Calculated properties

compound	symmetry	functional	shear modulus [GPa]	Young's modulus [GPa]
Al3 Cr1 Mo1 Si1	C2	DFT (r2SCAN)	69	178